[PET-OMat-S (machine-learned potential)] Fe₂PtNi₅ (Pmmm): bulk modulus = 172 GPa
[PBEsol] Ge₄SSe₃ (P4/mmm): elastic constant C44 = 32.65 GPa, Poisson's ratio (Hill average) = 0.203, longitudinal speed of sound in a polycrystal = 4.937 km/s, transverse speed of sound in a polycrystal = 3.015 km/s, elastic Debye temperature = 359.8 K
[PBE+SOC] Zn₃CTe (Pmmm): density of states within about 0.2 eV of the Fermi level = 0.194 states/eV per atom
[PBE] MgSn3 (P63/mmc): density of states at the Fermi level = 0.582 states/eV per atom
[PBEsol] CrWN₂ (P6̄m2), -1.5% (0001) biaxial strain, out-of-plane dimension fixed: magnetic moment = 0.0 μB/atom
[HSEsol] HfWO₄ (P4/mmm): calculated band gap = 0.0 eV
[r2SCAN] MgCo₆Si₆ (P6/mmm), using the MgCo₆Ge₆ cell parameters: mean distance to the nearest neighbour = 2.405 Å, mean distance from the Si site to its first shell of neighbours = 2.466 Å
[PBEsol] cubic LaTiO3 (Pm-3m), at 4 GPa: density of states within about 0.2 eV of the Fermi level = 0.383 states/eV per atom
[PBE] Co₂FeAl (Fm3̄m), +1.5% strain applied along the [001] axis: volume = 12 Å³/atom
[PBE] CdSb-type ZnAs, +2.4% strain along [010], no Poisson relaxation: energy relative to the unstrained cell = 3.868 meV/atom, uniaxial stress, positive in tension = 2.803 GPa
[vdW-DF-cx] NbTiSi₂ (Cmmm): volume = 15 Å³/atom
[rigid-ion Morse (force field)] SnGe₃O₈ (C2/m), biaxially strained by -0.5% in the (001) plane: volume = 10 Å³/atom
[PBE] Al₂AsSb (R3m): calculated smallest direct gap = 0.360 eV
[PBE+D3] SnGe₂ (C2/m), biaxially strained by +1% in the (001) plane: density of states within about 0.2 eV of the Fermi level = 0.065 states/eV per atom, energy relative to the unstrained cell = 1.680 meV/atom, mean in-plane stress, positive in tension = 0.925 GPa
[PET-MAD-S 1.6 (machine-learned potential)] Al₂PAs (R3m), external pressure of 2 GPa: volume = 21 Å³/atom
[optB88-vdW] CdGaS₂Cl (P2/m): volume = 24 Å³/atom